{"compound": "orthorhombic ScTeBr", "space_group": "Pmmn", "method": "r2SCAN+rVV10", "conduction-band density of states effective mass [m_0]": 2.31, "electron effective mass in the lightest direction [m_0]": 1.01, "electron effective mass in the heaviest direction [m_0]": 2.18, "splitting between the lowest and next conduction bands at the conduction band minimum [eV]": 0.00, "density of states effective mass of holes mdh [m_0]": 0.97, "mh* along the lightest direction [m_0]": 0.19}
{"compound": "cubic K₃OBr", "space_group": "Pm-3m", "method": "r2SCAN+rVV10", "conduction-band density of states effective mass [m_0]": 0.39, "electron effective mass in the lightest direction [m_0]": 0.40, "electron effective mass in the heaviest direction [m_0]": 0.40, "splitting between the lowest and next conduction bands at the conduction band minimum [eV]": 1.57, "density of states effective mass of holes mdh [m_0]": 5.47, "mh* along the lightest direction [m_0]": 1.83}
{"compound": "K2AgAsCl6", "space_group": "Fm-3m", "method": "r²SCAN", "conduction-band density of states effective mass [m_0]": 0.875, "electron effective mass in the lightest direction [m_0]": 0.351, "electron effective mass in the heaviest direction [m_0]": 0.351, "splitting between the lowest and next conduction bands at the conduction band minimum [eV]": 2.31, "density of states effective mass of holes mdh [m_0]": 1.156, "mh* along the lightest direction [m_0]": 0.432}
{"compound": "cotunnite-type SrH₂", "space_group": "Pnma", "method": "r2SCAN+rVV10", "conduction-band density of states effective mass [m_0]": 1.63, "electron effective mass in the lightest direction [m_0]": 0.49, "electron effective mass in the heaviest direction [m_0]": 0.91, "splitting between the lowest and next conduction bands at the conduction band minimum [eV]": 0.14, "density of states effective mass of holes mdh [m_0]": 3.61, "mh* along the lightest direction [m_0]": 1.39}
{"compound": "α-GeSe", "space_group": "Pnma", "method": "r²SCAN", "conduction-band density of states effective mass [m_0]": 0.73, "electron effective mass in the lightest direction [m_0]": 0.08, "electron effective mass in the heaviest direction [m_0]": 2.22, "splitting between the lowest and next conduction bands at the conduction band minimum [eV]": 2.15, "density of states effective mass of holes mdh [m_0]": 0.71, "mh* along the lightest direction [m_0]": 0.28}
{"compound": "cubic NbNaN₂", "space_group": "Fd-3m", "method": "r2SCAN+rVV10", "conduction-band density of states effective mass [m_0]": 0.23, "electron effective mass in the lightest direction [m_0]": 0.16, "electron effective mass in the heaviest direction [m_0]": 0.16, "splitting between the lowest and next conduction bands at the conduction band minimum [eV]": 0.00, "density of states effective mass of holes mdh [m_0]": 4.44, "mh* along the lightest direction [m_0]": 1.23}
{"compound": "monoclinic AuAg₂Lu₃O₆", "space_group": "C2/m", "method": "r²SCAN", "conduction-band density of states effective mass [m_0]": 0.69, "electron effective mass in the lightest direction [m_0]": 0.35, "electron effective mass in the heaviest direction [m_0]": 1.06, "splitting between the lowest and next conduction bands at the conduction band minimum [eV]": 2.19, "density of states effective mass of holes mdh [m_0]": 3.18, "mh* along the lightest direction [m_0]": 0.73}
{"compound": "trigonal Cd₂SeCl₂", "space_group": "P3m1", "method": "r2SCAN+rVV10", "conduction-band density of states effective mass [m_0]": 0.24, "electron effective mass in the lightest direction [m_0]": 0.24, "electron effective mass in the heaviest direction [m_0]": 0.29, "splitting between the lowest and next conduction bands at the conduction band minimum [eV]": 2.77, "density of states effective mass of holes mdh [m_0]": 4.19, "mh* along the lightest direction [m_0]": 1.02}
{"compound": "orthorhombic CaKI₂Br", "space_group": "Cmcm", "method": "r2SCAN+rVV10", "conduction-band density of states effective mass [m_0]": 0.75, "electron effective mass in the lightest direction [m_0]": 0.36, "electron effective mass in the heaviest direction [m_0]": 1.67, "splitting between the lowest and next conduction bands at the conduction band minimum [eV]": 0.35, "density of states effective mass of holes mdh [m_0]": 1.40, "mh* along the lightest direction [m_0]": 1.07}
{"compound": "Ga2Te2Se", "space_group": "Cc", "method": "r2SCAN+rVV10", "conduction-band density of states effective mass [m_0]": 0.73, "electron effective mass in the lightest direction [m_0]": 0.23, "electron effective mass in the heaviest direction [m_0]": 0.56, "splitting between the lowest and next conduction bands at the conduction band minimum [eV]": 0.20, "density of states effective mass of holes mdh [m_0]": 1.50, "mh* along the lightest direction [m_0]": 0.43}
{"compound": "rhombohedral CaGeTe₂", "space_group": "R-3m", "method": "r2SCAN+rVV10", "conduction-band density of states effective mass [m_0]": 1.07, "electron effective mass in the lightest direction [m_0]": 0.27, "electron effective mass in the heaviest direction [m_0]": 0.83, "splitting between the lowest and next conduction bands at the conduction band minimum [eV]": 0.00, "density of states effective mass of holes mdh [m_0]": 1.04, "mh* along the lightest direction [m_0]": 0.75}
{"compound": "orthorhombic SnInTeI", "space_group": "Pmn2₁", "method": "r²SCAN", "conduction-band density of states effective mass [m_0]": 0.45, "electron effective mass in the lightest direction [m_0]": 0.09, "electron effective mass in the heaviest direction [m_0]": 1.11, "splitting between the lowest and next conduction bands at the conduction band minimum [eV]": 1.92, "density of states effective mass of holes mdh [m_0]": 0.67, "mh* along the lightest direction [m_0]": 0.32}
{"compound": "monoclinic CrBr₂", "space_group": "C2/m", "method": "r2SCAN+rVV10", "conduction-band density of states effective mass [m_0]": 4.59, "electron effective mass in the lightest direction [m_0]": 0.78, "splitting between the lowest and next conduction bands at the conduction band minimum [eV]": 2.02, "density of states effective mass of holes mdh [m_0]": 5.04, "mh* along the lightest direction [m_0]": 1.32, "largest principal effective mass of holes [m_0]": 10.52}
{"compound": "monoclinic PbSi₂O₆", "space_group": "C2", "method": "r²SCAN", "conduction-band density of states effective mass [m_0]": 0.74, "electron effective mass in the lightest direction [m_0]": 0.65, "electron effective mass in the heaviest direction [m_0]": 1.01, "density of states effective mass of holes mdh [m_0]": 5.82, "mh* along the lightest direction [m_0]": 2.75, "largest principal effective mass of holes [m_0]": 6.85}
{"compound": "monoclinic Sn₃PbSe₂S₂", "space_group": "Pm", "method": "r²SCAN", "conduction-band density of states effective mass [m_0]": 0.40, "electron effective mass in the lightest direction [m_0]": 0.18, "electron effective mass in the heaviest direction [m_0]": 0.38, "splitting between the lowest and next conduction bands at the conduction band minimum [eV]": 0.81, "density of states effective mass of holes mdh [m_0]": 1.36, "mh* along the lightest direction [m_0]": 0.19}
{"compound": "trigonal CrNaTe₂", "space_group": "P-3m1", "method": "r²SCAN", "conduction-band density of states effective mass [m_0]": 5.15, "electron effective mass in the lightest direction [m_0]": 0.61, "electron effective mass in the heaviest direction [m_0]": 36.77, "splitting between the lowest and next conduction bands at the conduction band minimum [eV]": 0.56, "density of states effective mass of holes mdh [m_0]": 1.99, "mh* along the lightest direction [m_0]": 0.56}
{"compound": "tetragonal Ga₂ZnO₄", "space_group": "I-42d", "method": "r²SCAN", "conduction-band density of states effective mass [m_0]": 0.27, "electron effective mass in the lightest direction [m_0]": 0.27, "electron effective mass in the heaviest direction [m_0]": 0.27, "splitting between the lowest and next conduction bands at the conduction band minimum [eV]": 3.72, "density of states effective mass of holes mdh [m_0]": 9.69, "mh* along the lightest direction [m_0]": 4.39}
{"compound": "infinite-layer FeSrO₂", "space_group": "P4/mmm", "method": "r²SCAN", "conduction-band density of states effective mass [m_0]": 0.515, "electron effective mass in the lightest direction [m_0]": 0.162, "electron effective mass in the heaviest direction [m_0]": 0.952, "splitting between the lowest and next conduction bands at the conduction band minimum [eV]": 1.29, "density of states effective mass of holes mdh [m_0]": 5.464, "mh* along the lightest direction [m_0]": 0.545}
{"compound": "HgAs2O6", "space_group": "P-31m", "method": "r2SCAN+rVV10", "conduction-band density of states effective mass [m_0]": 0.23, "electron effective mass in the lightest direction [m_0]": 0.23, "electron effective mass in the heaviest direction [m_0]": 0.24, "splitting between the lowest and next conduction bands at the conduction band minimum [eV]": 3.97, "density of states effective mass of holes mdh [m_0]": 6.87, "mh* along the lightest direction [m_0]": 0.73}
{"compound": "HgXe3", "space_group": "P63/mmc", "method": "r2SCAN+D4", "conduction-band density of states effective mass [m_0]": 4.57, "minimum interband spacing to the next-higher band over near-edge electron states [eV]": 0.00, "electron effective mass in the lightest direction [m_0]": 0.34, "splitting between the lowest and next conduction bands at the conduction band minimum [eV]": 0.02, "density of states effective mass of holes mdh [m_0]": 10.30, "smallest separation ΔE_min to the next band for near-edge hole states [eV]": 0.00}
{"compound": "trigonal HfRb₂Br₆", "space_group": "P-3m1", "method": "r2SCAN+rVV10", "conduction-band density of states effective mass [m_0]": 5.26, "electron effective mass in the lightest direction [m_0]": 1.95, "electron effective mass in the heaviest direction [m_0]": 4.43, "splitting between the lowest and next conduction bands at the conduction band minimum [eV]": 0.12, "density of states effective mass of holes mdh [m_0]": 3.69, "mh* along the lightest direction [m_0]": 1.70}
{"compound": "α-PtO₂", "space_group": "P-3m1", "method": "r2SCAN+D4", "conduction-band density of states effective mass [m_0]": 3.46, "minimum interband spacing to the next-higher band over near-edge electron states [eV]": 1.28, "electron effective mass in the lightest direction [m_0]": 0.88, "electron effective mass in the heaviest direction [m_0]": 1.36, "splitting between the lowest and next conduction bands at the conduction band minimum [eV]": 1.50, "density of states effective mass of holes mdh [m_0]": 10.43}
{"compound": "rhombohedral AgCs₂SbI₆", "space_group": "R-3", "method": "r2SCAN+rVV10", "conduction-band density of states effective mass [m_0]": 0.51, "electron effective mass in the lightest direction [m_0]": 0.22, "electron effective mass in the heaviest direction [m_0]": 0.24, "splitting between the lowest and next conduction bands at the conduction band minimum [eV]": 2.37, "density of states effective mass of holes mdh [m_0]": 0.97, "mh* along the lightest direction [m_0]": 0.34}
{"compound": "rhombohedral InMgAgBr₆", "space_group": "R3", "method": "r²SCAN", "conduction-band density of states effective mass [m_0]": 0.57, "electron effective mass in the lightest direction [m_0]": 0.58, "electron effective mass in the heaviest direction [m_0]": 0.73, "splitting between the lowest and next conduction bands at the conduction band minimum [eV]": 2.19, "r2SCAN DOS effective mass of holes [m_0]": 17.83, "mh* along the lightest direction [m_0]": 6.32}